| formula | system | functional | remark | segregation energy relative to a substitutional site in bulk Al3Sc (negative = favorable segregation) [eV] |
|---|---|---|---|---|
| Mo replacing Al at the Σ11(113)[1-10] symmetric tilt GB of L1_2-Al3Sc | solute swapped for an Al atom 3.8 Å from the plane of the boundary, one per 1.11 nm² of boundary area | DFT (r2SCAN) | not checked against measurements | 0.05 |